Zr4C3 (space group R-3m) by r²SCAN → V/N 15.1 Å^3/atom
Zr3Co2Pd2Sn3 (space group I-4m2, no. 119) by r²SCAN → V/N 19.1 Å^3/atom
Na3VO4 (space group P63mc, no. 186) by r²SCAN → V/N 14.9 Å^3/atom
SnSi2O5 (space group P4/mnc) by r2SCAN+rVV10 → V/N 18.7 Å^3/atom
YThCo2 (space group I41md, no. 109) by r²SCAN → V/N 20.9 Å^3/atom
GaV2O6 (space group Cm, no. 8) by HSE06 → V/N 14.7 Å^3/atom
BeCN2 (space group Pc) by r²SCAN → V/N 9.3 Å^3/atom
Ag2RhHfO5 (space group P63mc, no. 186) by r²SCAN → V/N 12.2 Å^3/atom
Ba2BiBr (space group R-3m) by r2SCAN+rVV10 → V/N 42.3 Å^3/atom
Al4O3 (space group P21/m, no. 11), spin-unpolarized by r²SCAN → V/N 13.0 Å^3/atom
AgHgCl4 (space group P21/c, no. 14) by r2SCAN+rVV10 → V/N 25.0 Å^3/atom
LaHf4Mo2 (space group Immm, no. 71) by r²SCAN → V/N 22.5 Å^3/atom
NiScO2 (space group R-3m, no. 166) by r2SCAN+U → V/N 12.8 Å^3/atom
BaCaGeTe4 (space group I-4, no. 82) by r2SCAN+rVV10 → V/N 36.2 Å^3/atom
NiCr3O6 (space group P-1, no. 2) by r2SCAN+U → V/N 9.7 Å^3/atom
Zr3TaN4 (space group Pm-3m, no. 221) by r²SCAN → V/N 11.7 Å^3/atom
Y4Ge (space group P21/c) by r²SCAN → V/N 29.7 Å^3/atom
LaPd6Si3 (space group P21/m, no. 11) by r²SCAN → V/N 16.3 Å^3/atom
CuAuTa2Se5 (space group P3m1) by r2SCAN+rVV10 → V/N 20.7 Å^3/atom
Mn3Ru (space group Immm, no. 71) by r²SCAN → V/N 13.8 Å^3/atom
Ge2MoO7 (space group P21, no. 4) by r2SCAN+rVV10 → V/N 10.1 Å^3/atom
V2ZnSn2 (space group Pm, no. 6) by r²SCAN → V/N 20.2 Å^3/atom
Rh(NO3)3 (space group R-3c, no. 167) by HSE06 → V/N 15.3 Å^3/atom
Ba3IrO6 (space group R-3) by HSE06 → V/N 17.6 Å^3/atom
SmBiMoO5 (space group P-1, no. 2) by r2SCAN+rVV10 → V/N 15.3 Å^3/atom
Al2MoSe4 (space group P1, no. 1) by r2SCAN+rVV10 → V/N 23.4 Å^3/atom
Fe3Co4Ge (space group P4/mmm, no. 123) by r²SCAN → V/N 11.6 Å^3/atom
SrRu2S5 (space group I4/mcm, no. 140) by r²SCAN → V/N 18.9 Å^3/atom
La2Th3 (space group I4/mmm, no. 139) by r2SCAN+rVV10 → V/N 32.5 Å^3/atom
Mn7Ge2Sb16 (space group R-3, no. 148) by r²SCAN → V/N 25.2 Å^3/atom
K8MnGa4Al3O16(OH)4 (space group P1, no. 1) by r²SCAN → V/N 14.8 Å^3/atom
ZrMoO4 (space group P-421m, no. 113) by r²SCAN → V/N 12.0 Å^3/atom